Calculated properties

When a defect pair of Cl on the O site and a F interstitial defect (Cl_O–F_i) in monoclinic zirconium oxide (P2_1/c, #14) (charge -1, spin 1/2, on the O site with 3 Zr at a mean 2.09 Å, about C1 symmetry, nucleus: Zr with 7 O at 2.06 to 2.28 Å, 3.16 Å from the atom with the most spin) is calculated with HSE06 (remark: hardly checked against measurements for such a metal; the orbital term is left out, and may be large; the isotropic part lacks core polarization), the axial ⁹¹Zr hyperfine coupling b (A∥ = a + 2b) is -5.06 MHz. We ran r2SCAN+rVV10 on the reaction Ge-Ge + HF → Ge-F + H-Ge of one molecule with one Ge-Ge bond in GeSe (amorphous) (at one 2.5 Å bond picked for a low product, with the attacked Ge bonded to 3 Se and 1 Ge, and the leaving Ge to 4 Ge at angles of 82°, 107° and 112° to the bond, with the molecule beside it, before it reacts) (remark: a learned potential made the glass) and found that its distance from the attacked Ge to the leaving Ge is 2.48 Å, its distance from the attacked Ge to the molecule's F is 2.91 Å, its distance from the molecule's F to the transferred H is 0.98 Å and its distance from the leaving Ge to the transferred H is 3.00 Å. When the aqueous oxidation of the Ge-Ge bond of Ge(OGeH3)3-GeH3 (a cluster model of germanium under its native oxide) by H2O2 (3 further explicit waters, etchant at 1 mol/L, multistep oxidation) is calculated with PBE0-D3(BJ)/SMD//B3LYP-D4 (remark: this method missed its lab check; in ωB97M-V/SMD it lies below a neighboring minimum, so is no barrier from that side), the Gibbs energy of the first transition state relative to the separated reactants (Ge-O forms and 2 H transfers, 25 °C) is 74.9 kJ/mol. We ran RPBE//rev-vdW-DF2 on the reaction RuCp2* → Ru(Cp)* + (Cp)* on Ru(10-15) precovered with 1.8 (Cp) per nm² (1.69 nm² cell) (remark: it binds differently on the clean surface) and found that its energy of the transition state less that on the clean surface, both relative to the gas is 1.21 eV. We ran r2SCAN molecular dynamics on the recoil ejection of SiF2(OH) from the surface of amorphous SiO2 with free surface OH in reconstructed form, with HF added at 5.5 per nm² (kick along the outward normal to the group SiF2(OH) as a whole, which has 1 Si-O bond to the surface and whose Si lies 1.40 Å below the highest atom, 1.45 nm² cell at 0 K, one trajectory after a recoil of 14.24 eV) (remark: a learned potential made the glass) and found that its kinetic energy of the SiF2(OH) along the normal (at 127.3 fs) is 0.75 eV, its kinetic energy of the SiF2(OH) along the normal (at 164.8 fs) is 0.69 eV and its kinetic energy of the SiF2(OH) along the normal (at 204.96 fs) is 0.70 eV. When dissociation of adsorbed CuCl into Cu and Cl on the Al-terminated (001) surface of θ-CuAl2 at a precoverage of 5.5 Cu per nm² (1.46 nm² cell) is calculated with optB88-vdW//rev-vdW-DF2 (remark: the same calculation in rev-vdW-DF2 missed its lab check on clean surfaces' barriers; an adsorbed state may be short-lived; the layer has a lower arrangement that the search missed; the surface itself rearranges; the layer rearranges into a lower form than its reference; a lower path, on which other bonds change too, may exist), the activation barrier from the adsorbed reactant is 0.23 eV. When an extra Sc atom in amorphous La2O3 (charge +3, mean over cells) is calculated with PBEsol on r2SCAN geometries (remark: not checked against measurements; a learned potential made the glass; a saddle is unconfirmed; a lower path may be missing; the glass settles at the lowest site, which raises the barrier), the barrier to migrate 10 Å from its lowest site is 7.55 eV. We ran r²SCAN on an O atom (bonded to 1 In, 1 Ga and 1 Zn; 2.90 Å from the defect) at interstitial H (charge -1; as a hydroxyl; nearest metals Zn at 2.6 Å, In at 2.9 Å, In at 2.9 Å, Ga at 3.0 Å and In at 3.1 Å) in amorphous In-Ga-Zn oxide (In:Ga:Zn = 3:1:1) (remark: not checked against measurements; a learned potential made the glass; it may ionize in a larger cell; metals trap two of the electrons, and in HSE06 such forms are almost never as stable as charge +1; without the cell's charged background, about 0.2 eV higher per unit of positive charge; with the core hole its sign may differ) and found that its initial-state O 1s binding-energy shift (relative to its element's mean in the defect-free film) is -0.02 eV and its initial-state O 1s binding-energy shift (relative to the same atom without the defect) is -0.02 eV.